DFT results

compound; symmetry; case; theory; calculated E_gap [eV]; experiment
Pd5Zn2Si; Pbam; (100)-oriented surface, 10.7 Å thick film; HSE12s; 0.00; -
tolovkite (IrSbS); P213; -; TASK; 1.92; -
CdGaSbSe; R3m; (11-20) surface, 10.8 Å film; HISS+SOC; 1.85; -
Mo4CoGaSe5S3; Cm; -; GGA-PBEsol; 0.00; -
Pb6S5Te; P2/m; (110)-oriented surface, 3.7 Å thick film; HSEsol+SOC; 0.78; -
RhCu5; R32; -; GAM; 0.00; -
Ca2AsH; P4/nmm; (001) surface, 8.1 Å film; HSE03; 1.93; -
Zr3IrRh2Zn3; P-62m; (10-10)-oriented surface, 18.8 Å thick film; r²SCAN; 0.00; -
BaCoSi; P4/nmm; -; GGA-PBEsol; 0.00; -
KSnH; Ama2; (100) surface, 7.0 Å film; HSE; 1.45; -
IrCo2Cu2Al5; C2/m; -; BLYP; 0.00; -
Si; C2/m; (001)-oriented surface, H-terminated 12.5 Å slab; HISS; 1.54; bulk Si (diamond, Fd-3m): band gap = 1.17 eV
MgYAl; P63/mmc; -; HSEsol; 0.00; -
NiTi; P21/m; -; HSE; 0.00; band gap = 0 eV (martensite, metallic, no gap)
Ti2MoAu; Fm-3m; -; r2SCAN+SOC; 0.00; -
Ti5In2Bi; I4/mmm; (100)-oriented surface, 4.2 Å thick film; HISS; 0.00; -
Ga3N2P; P31m; -; HSE; 1.16; -
Ir3PtAl4; P4/mmm; -; HSE; 0.00; -
PtAu; Cmmm; -; HSE; 0.00; Au0.5Pt0.5 (alloy): band gap = 0 eV (metallic, no gap)
Sc2Pt4AlSi; Amm2; -; mBEEF; 0.00; -
Sb4Se3Te3; Immm; -; HSEsol; 0.00; Sb2Se1.5Te1.5 (alloy): optical gap = 0.09 eV (optical properties)
CrGaSe3; P21/m; two-dimensional (2D) nanosheet, 1L nanosheet; HSE; 1.47; -
Pd3In4; C2/m; -; GGA-PBEsol; 0.00; -
TiVAs; P4/nmm; (100)-oriented surface, 8.9 Å thick film; PBEsol+DMFT; 0.00; -
Ge3Se4; C2/m; (110)-oriented surface, 7.1 Å thick film; HSE; 0.00; -
BaCu8P4; P-1; (100)-oriented surface, 15.1 Å thick film; DFT-LDA; 0.00; -
SrHOBr; C2/m; (010)-oriented surface, 6.4 Å thick film; GGA-PBEsol; 3.98; -
YPdGa2; Cmcm; (010)-oriented surface, 5.0 Å thick film; HSE; 0.00; -
ordered AuAlS0.5Te1.5; P1; -; GGA-PBEsol; 1.26; -
GdTe3; Cmcm; -; HSE03; 0.00; -
Ag2InBS4; I-4; (100)-oriented surface, 13.9 Å thick film; HISS; 2.78; -
Cs2NaLaBr5Cl; I4mm; -; GGA-PBEsol; 4.26; -